DFT results

CrFe2Ni5 in I4/mmm; LDA (VWN) (remark: doubtful); D(E) averaged from about 0.2 eV below to about 0.2 eV above E$_F$ 0.986 states/eV per atom; spin polarization around the Fermi energy -59.12 %; highest spin magnetic moment among all atomic sites 2.410 Bohr magnetons
Sc$_4$PtCdAlGa in R3m, rhombohedral, on the lattice of Sc4PtZnAlGa; PBEsol; D(E) averaged from about 0.2 eV below to about 0.2 eV above E$_F$ 0.552 states/eV per atom
SrCaAu2Pb2 in P-3m1; HSE06; D(E) averaged from about 0.2 eV below to about 0.2 eV above E$_F$ 0.239 states/eV per atom
PuRh3 in Pm-3m, +3% biaxial strain in the (110) plane; rVV10; D(E) averaged from about 0.2 eV below to about 0.2 eV above E$_F$ 4.127 states/eV per atom; Fermi-surface average of v$_F$ 1.042 10⁵ m/s; strain energy per atom 25.32 meV per atom; mean in-plane stress σ$_∥$ (positive = tensile) 8.185 GPa
Rh8Ge in I4/mmm, +3% biaxial strain in the (110) plane; r2SCAN; D(E) averaged from about 0.2 eV below to about 0.2 eV above E$_F$ 1.351 states/eV per atom; mean in-plane stress σ$_∥$ (positive = tensile) 5.672 GPa
VRhTe in F$\bar{4}$3m, cubic; r2SCAN; D(E) averaged from about 0.2 eV below to about 0.2 eV above E$_F$ 0.559 states/eV per atom; Fermi-surface average of v$_F$ 1.486 10⁵ m/s; spin polarization around the Fermi energy 98.89 %; Voigt–Reuss–Hill shear modulus 30.27 GPa; Hill-averaged Young's modulus 84.00 GPa; elastic stiffness constant C$_{11}$ 164.8 GPa
WInO$_4$ in Cmmm, orthorhombic, +2% uniaxial strain along [010], other dimensions held; r2SCAN; D(E) averaged from about 0.2 eV below to about 0.2 eV above E$_F$ 0.190 states/eV per atom; uniaxial tensile stress (negative in compression) 6.203 GPa
NbRuCoPt in Pmmm, orthorhombic, +3% biaxial strain in the (001) plane; PBEsol; D(E) averaged from about 0.2 eV below to about 0.2 eV above E$_F$ 0.919 states/eV per atom; Fermi-surface average of v$_F$ 3.181 10⁵ m/s; strain energy per atom 33.50 meV per atom; mean in-plane stress σ$_∥$ (positive = tensile) 12.25 GPa